First-principles data

lutetium tantalate (LuTaO₄) in P2/c, monoclinic, hafnium-on-tantalum substitution (HfTa), site fraction 1/4 by PBE (remark: doubtful) => net spin magnetisation per cell 0.985 μB
LuRbSe₂ in R-3m, rhombohedral, neutral lutetium-site vacancy (VLu), 28 atoms per supercell by PBE+D3(BJ) (remark: doubtful: the moment doesn't fit the electron count, so bands are partly filled on this k-mesh) => net spin magnetisation per cell 2.135 μB, maximum site-projected spin moment 0.306 μB
SnCoNb in I-4m2, tetragonal, platinum-on-cobalt substitution (PtCo), 1-in-8 doping, with -1.5% equibiaxial strain parallel to (001) by PBEsol (remark: doubtful) => net spin magnetisation per cell 0.467 μB, maximum site-projected spin moment 0.066 μB
ordered Mg₀.₅Hg₀.₅Se in R3m, rhombohedral, arsenic-on-selenium substitution (AsSe) (next to 1 Hg and 3 Mg), 25% As doping by PBEsol (remark: doubtful) => net spin magnetisation per cell 0.030 μB, maximum site-projected spin moment 0.012 μB
ordered In₀.₂₅Ga₀.₇₅S in P3m1, trigonal, phosphorus-on-sulfur substitution (PS) (site 2 of 4), site fraction 1/16 by r²SCAN+rVV10 => net spin magnetisation per cell 0.976 μB, maximum site-projected spin moment 0.181 μB
cubic dicalcium germanide, neutral germanium-site vacancy (VGe), 48 atoms per supercell by r²SCAN+D3(BJ) (remark: doubtful: the moment doesn't fit the electron count, so bands are partly filled on this k-mesh) => net spin magnetisation per cell 1.248 μB, maximum site-projected spin moment 0.015 μB
Cs2HfF6 in P-3, neutral Cs vacancy, 27-atom cell by PBEsol => net spin magnetisation per cell 1 μB, maximum site-projected spin moment 0.092 μB
cubic strontium fluoride in Fm-3m, cubic, silver-on-strontium substitution (AgSr), site fraction 1/8 by WC => net spin magnetisation per cell 1 μB, maximum site-projected spin moment 0.571 μB
Cd2SbPS6, neutral Sb-on-Cd antisite in a sheet, 30-atom cell by RPBE (remark: doubtful) => net spin magnetisation per cell 0.462 μB, maximum site-projected spin moment 0.025 μB
ordered WSe₁.₇₅Te₀.₂₅ in P3m1, trigonal, neutral tungsten-site vacancy (VW) (site 1 of 4), 36 atoms per supercell by r²SCAN+rVV10 (remark: doubtful) => net spin magnetisation per cell 0.319 μB, maximum site-projected spin moment 0.095 μB
lithium manganese silicate (Li₂MnSiO₄) in Fmm2, orthorhombic, neutral silicon-on-manganese antisite defect (SiMn), 32 atoms per supercell by PBEsol => net spin magnetisation per cell 5 μB, maximum site-projected spin moment 4.357 μB
delafossite silver aluminate in R-3m, rhombohedral, magnesium-on-aluminum substitution (MgAl), site fraction 1/7 by r²SCAN => net spin magnetisation per cell 1 μB, maximum site-projected spin moment 0.085 μB